Simulation summary

r2SCAN with HSE06 band edges predicts that Ta on Zr's site in ZrO2 [Pca21] (remark: this method missed its lab check on levels) has a ZPL (h⁺ capture at q = 0) of 4.64 eV, an E$_{rel}$ (h⁺ capture at q = 0) of 0.75 eV, a ⟨ħω⟩ (h⁺ capture, initial q = 0) of 77 meV, a Huang–Rhys factor (lower bound) for hole capture in the 0 charge state of 9.8, a classical energy barrier for hole capture by multiphonon emission at charge 0 of 5.01 eV and a free-to-bound emission linewidth at 300 K (hole capture in charge state 0) of 0.60 eV.
r2SCAN+rVV10 with HSE06 band edges gives Ru incorporated on the Ge sublattice (Ru$_{\mathrm{Ge}}$) in alpha-GeSe (remark: a charge may not be stable) a ZPL (h⁺ capture at q = -1) of 0.89 eV, an E$_{rel}$ (h⁺ capture at q = -1) of 0.40 eV, a ⟨ħω⟩ (h⁺ capture, initial q = -1) of 13 meV, a Huang–Rhys factor (lower bound) for hole capture in the -1 charge state of 30.8, a classical energy barrier for hole capture by multiphonon emission at charge -1 of 0.15 eV and a free-to-bound emission linewidth at 300 K (hole capture in charge state -1) of 0.34 eV.
HSE06 predicts that P incorporated on the N sublattice (P$_{\mathrm{N}}$) in ScAl$_{7}$N$_{8}$ [Cm] (alloy with ordered site occupancy, 2a crystallographic site with 4 adjacent aluminum atoms, 1.94 Å away on average) has a zero-phonon line (ZPL) for electron capture at q = +1 of 4.28 eV, a d$_{FC}$ (electron capture, initial charge state +1) of 0.89 eV, an average phonon energy ⟨ħω⟩ for electron trapping at a defect of charge +1 of 61 meV, a Huang–Rhys factor (lower bound) for electron capture in the +1 charge state of 14.8, a classical electron capture barrier for charge state +1 of 3.21 eV and an emission peak energy for radiative electron capture in charge state +1 of 3.39 eV.
HSE06 predicts that a substitutional Na impurity (Na$_{\mathrm{Si}}$) in Si-I has a zero-phonon line (ZPL) for electron capture at q = +1 of 0.71 eV, a d$_{FC}$ (electron capture, initial charge state +1) of 0.05 eV, an emission peak energy for radiative electron capture in charge state +1 of 0.65 eV and a PL band width W(300 K) for electron capture by the +1 state of 0.12 eV.
r2SCAN with HSE06 band edges gives Zr incorporated on the Mg sublattice (Zr$_{\mathrm{Mg}}$) in rock-salt MgO a ZPL (h⁺ capture at q = +1) of 4.95 eV, an E$_{rel}$ (h⁺ capture at q = +1) of 1.33 eV, a ⟨ħω⟩ (h⁺ capture, initial q = +1) of 80 meV, a Huang–Rhys factor (lower bound) for hole capture in the +1 charge state of 16.6, a classical energy barrier for hole capture by multiphonon emission at charge +1 of 2.47 eV and a free-to-bound emission linewidth at 300 K (hole capture in charge state +1) of 0.80 eV.
DD-RSH-CAM gives Ni on B's site in BN [F-43m] (remark: this method missed its lab check on levels) a zero-phonon line (ZPL) for electron capture at q = 0 of 3.58 eV, a d$_{FC}$ (electron capture, initial charge state 0) of 0.55 eV, an average phonon energy ⟨ħω⟩ for electron trapping at a defect of charge 0 of 134 meV, a Huang–Rhys factor (lower bound) for electron capture in the 0 charge state of 4.1, a classical electron capture barrier for charge state 0 of 4.18 eV and an emission peak energy for radiative electron capture in charge state 0 of 3.03 eV.
DD-RSH-CAM gives B incorporated on the P sublattice (B$_{\mathrm{P}}$) in zinc-blende AlP [F$\bar{4}$3m] a ZPL (h⁺ capture at q = -2) of 1.47 eV, an E$_{rel}$ (h⁺ capture at q = -2) of 0.36 eV, a ⟨ħω⟩ (h⁺ capture, initial q = -2) of 45 meV, a Huang–Rhys factor (lower bound) for hole capture in the -2 charge state of 8.0, a classical energy barrier for hole capture by multiphonon emission at charge -2 of 0.85 eV and a PL band maximum ħω_max for radiative capture of a VBM hole in charge state -2 of 1.11 eV.
r2SCAN with HSE06 band edges gives H incorporated on the N sublattice (H$_{\mathrm{N}}$) in beta-Si$_{3}$N$_{4}$ [P6$_{3}$/m] (Wyckoff 2c, CN = 3 (Si), d$_{avg}$ = 1.73 Å) a zero-phonon line (ZPL) for electron capture at q = +2 of 3.51 eV, a d$_{FC}$ (electron capture, initial charge state +2) of 1.15 eV, an average phonon energy ⟨ħω⟩ for electron trapping at a defect of charge +2 of 72 meV, a Huang–Rhys factor (lower bound) for electron capture in the +2 charge state of 16.0, a classical electron capture barrier for charge state +2 of 1.21 eV and a PL band width W(300 K) for electron capture by the +2 state of 0.72 eV.
r2SCAN+rVV10 with HSE06 band edges gives Cr incorporated on the Cd sublattice (Cr$_{\mathrm{Cd}}$) in wurtzite CdSe (remark: this method missed its lab check on levels) a zero-phonon line (ZPL) for electron capture at q = +1 of 0.83 eV, a d$_{FC}$ (electron capture, initial charge state +1) of 0.29 eV, an average phonon energy ⟨ħω⟩ for electron trapping at a defect of charge +1 of 21 meV, a Huang–Rhys factor (lower bound) for electron capture in the +1 charge state of 14.2, a classical electron capture barrier for charge state +1 of 0.25 eV and a PL band width W(300 K) for electron capture by the +1 state of 0.30 eV.
HSE06 predicts that K on Sn's site in rutile SnO2 [P42/mnm] has a ZPL (h⁺ capture at q = -2) of 1.47 eV, an E$_{rel}$ (h⁺ capture at q = -2) of 0.90 eV, a ⟨ħω⟩ (h⁺ capture, initial q = -2) of 33 meV, a Huang–Rhys factor (lower bound) for hole capture in the -2 charge state of 27.3, a classical energy barrier for hole capture by multiphonon emission at charge -2 of 0.09 eV and a PL band maximum ħω_max for radiative capture of a VBM hole in charge state -2 of 0.57 eV.
r2SCAN with HSE06 band edges + a polaron self-interaction correction gives Er incorporated on the Hf sublattice (Er$_{\mathrm{Hf}}$) in ferroelectric orthorhombic HfO$_{2}$ (remark: a charge may not be stable; this method missed its lab check on levels) a zero-phonon line (ZPL) for electron capture at q = 0 of 5.28 eV, a d$_{FC}$ (electron capture, initial charge state 0) of 1.09 eV, an average phonon energy ⟨ħω⟩ for electron trapping at a defect of charge 0 of 51 meV, a Huang–Rhys factor (lower bound) for electron capture in the 0 charge state of 21.2, a classical electron capture barrier for charge state 0 of 4.05 eV and a PL band width W(300 K) for electron capture by the 0 state of 0.64 eV.
r2SCAN with HSE06 band edges gives Pt on Ta's site in B-Ta2O5 [C2/c] a zero-phonon line (ZPL) for electron capture at q = 0 of 3.22 eV, a d$_{FC}$ (electron capture, initial charge state 0) of 0.91 eV, an average phonon energy ⟨ħω⟩ for electron trapping at a defect of charge 0 of 68 meV, a Huang–Rhys factor (lower bound) for electron capture in the 0 charge state of 13.4, a classical electron capture barrier for charge state 0 of 1.47 eV and a PL band width W(300 K) for electron capture by the 0 state of 0.63 eV.